First-principles data

Within DFT-r2SCAN, Ru₂Rh₄CoPtAl₈ (space group I4mm) (remark: doubtful: it includes the strain energy of another functional's geometry) is found to have an energy of mixing from RuRh2CoAl4 and RuRh2PtAl4 in the P4mm structure of -13.62 meV/atom.